First-principles data

Al3PSb2 [P3m1], +0.8% uniaxial strain along [0001]
functional: GGA-PBEsol
calculated minimum direct band gap: 0.214 eV

Hf2ZrSSe5 [Cm]
functional: LDA (VWN)
calculated minimum direct band gap: 1.169 eV

In4AlGaP2As4 [Cm], +0.75% biaxial strain in the (001) plane
functional: HSE06
calculated minimum direct band gap: 0.846 eV
ΔE vs. the undeformed cell: 1.290 meV per atom
mean biaxial stress (tension positive): 1.062 GPa

Ga4PAs2Sb [I-4]
functional: LC-ωPBE
calculated minimum direct band gap: 5.661 eV
arithmetic mean of the Voigt and Reuss shear moduli: 56.04 GPa
Hill Young's modulus EH: 139.2 GPa
second-order elastic constant C11: 142.8 GPa
second-order elastic constant C12: 63.26 GPa
second-order elastic constant C13: 63.70 GPa

SrClI [P3m1]
functional: r²SCANh
calculated minimum direct band gap: 5.344 eV

BSi2P [I-42d], at 8 GPa
functional: GGA-PBEsol
remark: doubtful: the gap is so narrow that the bands may be crossed or inverted
calculated minimum direct band gap: 0.106 eV

InGa2N3 [Imm2], -1% biaxial strain in the (100) plane
functional: DD-PBE0
calculated minimum direct band gap: 1.783 eV

half-Heusler ZrRhBi
functional: RS-DDH
calculated minimum direct band gap: 1.471 eV

Rb2PtSe2 [Immm], +2.4% biaxial strain in the (100) plane
functional: B3LYP
calculated minimum direct band gap: 2.863 eV
ΔE vs. the undeformed cell: 5.531 meV per atom
mean biaxial stress (tension positive): 1.124 GPa

barium fluosilicate (BaSiF6) [Fm-3m], +1.5% biaxial strain in the (001) plane
functional: HISS
calculated minimum direct band gap: 9.990 eV

Na2SnTeO6 [R3], -1% uniaxial strain along [0001]
functional: GGA-PBEsol
calculated minimum direct band gap: 2.708 eV

Sc2InYN4 [Cmmm]
functional: TPSS
calculated minimum direct band gap: 0.810 eV